{"formula": "tetragonal KAg2As", "sg": "#141", "xc": "r²SCAN", "volume per atom [Å3/atom]": 31.9}
{"formula": "rhombohedral K2Co2O5", "sg": "#155", "xc": "r2SCAN+U", "maximum on-site magnetic moment [μ_B]": 2.79, "J_s [T]": 0.00, "energetic preference for ferromagnetism over the lowest-lying alternative ordering [meV per magnetic atom]": -439.9}
{"formula": "trigonal HfZr4Sb4", "sg": "#162", "xc": "r²SCAN", "volumetric mass density [g/cm3]": 8.59, "formation energy with respect to competing phases [meV atom⁻¹]": 31, "atomisation energy per atom [eV/atom]": 5.09, "DOS(E_F) [per eV per atom]": 0.70}
{"formula": "orthorhombic CsMnScSe3", "sg": "#63", "xc": "HSE06", "calculated minimum direct band gap [eV]": 2.56}